DFT results

Within DFT (r2SCAN), Cs₂ZnSnTe₄ in I-42m is found to have an E_f of -0.80 eV/atom. TlAl₃₁Ge₁₆Te₁₆ in P2 was studied in HSEsol, where its E_f equals -0.25 eV/atom.